Simulation summary

At the RPBE ΔSCF on r2SCAN+rVV10 geometries level, a surface Si atom (bonded to 3 Si and 4 Ti, and to Si of the adsorbate; level with the adsorbate-free surface's top heavy atom) beside reacted SiCl4 (split into Cl3Si (on Si and Ti) and Cl (on Ti)) on pristine (001) facet of C54-type TiSi2 (at a coverage of 0.64/nm²) (remark: its lab check passed, but had no case like this; the thin slab distorts; the surface is metastable, as it has a lower form; other products may be lower) shows a Si 2p3/2 core-level binding energy (CLBE, Fermi-level reference, aligned to one measured peak) of 99.39 eV and a Si 2p3/2 core-level shift with respect to the substrate line of 0.32 eV.

At the HSE06 ΔSCF on r2SCAN+rVV10 geometries level, a surface Si atom (bonded to 3 Si, and to C of the adsorbate; 0.4 Å below the adsorbate-free surface's top heavy atom) beside intact adsorbed CO2 on unpassivated silicon (100) in the p(2×2) tilted-dimer structure (at a coverage of 0.85/nm²) shows a Si 2p3/2 core-level binding energy (CLBE, from the surface's pre-adsorption vacuum level, aligned to one measured peak) of 104.44 eV and a Si 2p3/2 core-level shift with respect to the substrate line of 0.15 eV.

According to PBEsol ΔSCF on r2SCAN+rVV10 geometries, a Si atom (in H7NSi3; bonded to 2 H and N, and to Co of the surface; one of 2 alike) of reacted trisilylamine (split into H7NSi3 (on Co and Si), H (on Co) and H (on Co and Si)) on clean Si-Co-Si trilayer-terminated CoSi2(111) (at a coverage of 0.91/nm²) (remark: its lab check passed, but had no case like this; other products may be lower) has a Si 2p3/2 core-level binding energy (CLBE, Fermi-level reference, aligned to one measured peak) of 100.39 eV and a Si 2p3/2 core-level shift with respect to the substrate line of 0.81 eV.

At the r2SCAN ΔSCF on r2SCAN+rVV10 geometries level, a surface Si atom (bonded to 4 Ni and Si, and to C of the adsorbate; 0.1 Å above the adsorbate-free surface's top heavy atom) beside intact adsorbed EtCOOH on clean NiSi(010) surface (indexed in Pnma with b as the shortest axis) (at a coverage of 0.89/nm²) (remark: its lab check passed, but had no case like this; the thin slab distorts; the surface is metastable, as it has a lower form; at best metastable, as a reacted form is lower; a bond of the surface opens) shows a Si 2p3/2 core-level binding energy (CLBE, Fermi-level reference, aligned to one measured peak) of 99.16 eV, a Si 2p3/2 core-level shift with respect to the substrate line of -0.41 eV, a Si 2p3/2 XPS shift due to initial-state effects, measured from the substrate's own peak of -0.47 eV and a core-hole screening contribution to the Si 2p3/2 BE shift relative to the substrate signal of 0.06 eV.

According to PBEsol ΔSCF on r2SCAN+rVV10 geometries, a surface Si atom (bonded to H, Si and Ge, and to O of the adsorbate; level with the adsorbate-free surface's top heavy atom) beside reacted Hf(OMe)4 (inserted into a surface Ge-Si bond) on Si0.5Ge0.5(100)-(2×1) slab whose dimer atoms each carry one H (at a coverage of 0.82/nm²) (remark: its lab check passed, but had no case like this; one random arrangement of the alloy; other products may be lower) has a Si 2p3/2 core-level binding energy (CLBE, from the surface's pre-adsorption vacuum level, aligned to one measured peak) of 105.23 eV and a Si 2p3/2 core-level shift with respect to the substrate line of 1.15 eV.

According to PBEsol ΔSCF on r2SCAN+rVV10 geometries, a surface Si atom (bonded to 4 O, and to S of the adsorbate; 1.5 Å below the adsorbate-free surface's top heavy atom) beside intact adsorbed PhSH on dried amorphous SiO2 surface with strained, exposed Si and a free OH density of 1.4 nm⁻² (at a coverage of 0.69/nm²) (remark: its lab check passed, but had no case like this; one small patch, and a learned potential made the glass; the surface is metastable, as it has a lower form) has a Si 2p3/2 core-level binding energy (CLBE, from the surface's pre-adsorption vacuum level, aligned to one measured peak) of 108.95 eV and a Si 2p3/2 core-level shift with respect to the substrate line of 0.38 eV.

At the HSE06 ΔSCF on r2SCAN+rVV10 geometries level, a surface Si atom (bonded to 3 N, and to Cl of the adsorbate; 0.2 Å below the adsorbate-free surface's top heavy atom) beside the adsorbed product of the step HfCl4 → HfCl3* + Cl* on bare (0001) β-Si3N4 (at a coverage of 0.67/nm²) (remark: its lab check passed, but had no case like this; the surface is metastable, as it has a lower form; the product may have lower forms) shows a Si 2p3/2 core-level binding energy (CLBE, from the surface's pre-adsorption vacuum level, aligned to one measured peak) of 106.53 eV and a Si 2p3/2 core-level shift with respect to the substrate line of -0.28 eV.

At the r2SCAN ΔSCF on r2SCAN+rVV10 geometries level, a Si atom (bonded to 3 Cl and Si; one of 2 alike) of intact adsorbed Si2Cl6 on pristine ruthenium (0001) substrate (at a coverage of 0.99/nm²) (remark: its lab check passed, but had no case like this; at best metastable, as a reacted form is lower) shows a Si 2p3/2 core-level binding energy (CLBE, Fermi-level reference, aligned to one measured peak) of 102.92 eV.